compound & case & method & remark & result \\
\hline
adlayer of MoCp on Mo(111) & lateral cell area: 1.55 nm² & rev-vdW-DF2 & - & electron work function at a surface coverage of 0.6 nm⁻² 4.02 eV; q_Bader per adsorbate (average, 0.6 nm⁻²) -0.09 e; electron work function at a surface coverage of 1.3 nm⁻² 3.86 eV; q_Bader per adsorbate (average, 1.3 nm⁻²) -0.13 e; electron work function at a surface coverage of 1.9 nm⁻² 3.69 eV; q_Bader per adsorbate (average, 1.9 nm⁻²) -0.37 e \\
adlayer of phosphorus atoms on the Ni/Si-terminated NiSi(010) slab (bulk lattice parameters b < a < c) & lateral cell area: 1.16 nm² & rev-vdW-DF2 & - & electron work function at a surface coverage of 14.7 nm⁻² 4.93 eV; q_Bader per adsorbate (average, 14.7 nm⁻²) -0.23 e \\
an adlayer of Cp on Si-terminated CoSi2(111) & 1.49 nm² cell & rev-vdW-DF2 & - & electron work function at a surface coverage of 5.4 nm⁻² 4.08 eV; q_Bader per adsorbate (average, 5.4 nm⁻²) -0.88 e \\
pseudomorphic platinum on palladium (111) & 2 ML film & r2SCAN+rVV10 & the program warned about an electronic state; the slab's magnetism may be an artefact & work function Φ 5.85 eV; shortest interfacial bond length to substrate Pd 2.76 Å; net atomic charge from Bader analysis, per first-layer atom -0.01 e; top-layer spin magnetic moment per atom (Hirshfeld, absolute value) 0.20 μB; d-band center of the topmost atomic layer (E_F = 0) -2.37 eV \\